r²SCAN gives a pair made of the N interstitial and a Sn atom occupying a Hf lattice site (N_i–Sn_Hf) in monoclinic HfO2 (defect charge of +1) a Q_Hf (Bader, single atom at r = 4.5 Å from the defect centre) of 2.65 e.